WC run on orthorhombic Al1 Ga2 Sr1 (001) surface (No. 62), t_film = 5.7 Å (remark: doubtful: it includes the strain energy of another functional's geometry) finished: surface formation energy = 0.91 J m-2
r2SCAN run on rhombohedral C1 Y3 (No. 166) finished: mean atomic volume = 25.8 Å³/atom
MACE-MPA-0 (machine-learned potential) run on Fe3CoB2 (Fmm2) finished: mean atomic volume = 8.9 Å³/atom
r2SCAN run on tetragonal Au4 Rh1 Y5 (110) surface (No. 123), t_film = 9.9 Å (remark: doubtful) finished: electronic density of states near the Fermi level (within about 0.2 eV) = 0.695 states/eV per atom
SevenNet-0 (machine-learned potential) run on monoclinic Al1 Nb1 O4 (No. 15) finished: ΔHf = -2.70 eV/atom
PBEsol+DMFT run on cubic Mn2 Sb1 Ti1 (110) surface (No. 225), t_film = 8.5 Å finished: largest persistent d-electron local moment in the paramagnet = 2.171 μB, largest instantaneous d-shell magnetic moment = 2.755 μB
r²SCAN+D3(BJ) run on HfSnPtS6 (Cm) finished: density ρ = 5.921 g/cm^3, average nearest-neighbour interatomic distance = 2.456 Å, unit-cell edge length a = 13.38 Å, b-axis length = 3.603 Å, unit cell dimension c = 8.249 Å, β (conventional cell) = 105.0 °
r2SCAN run on monoclinic Al3 Ga2 N5 (001) surface (No. 12), t_film = 9.2 Å finished: surface formation energy = 2.10 J m-2